First-principles data

crystal & space group & method & ΔE$_{f}$ [eV per atom] \\
\hline
AuPtCaSr & #216 & DFT-LDA & -0.79 \\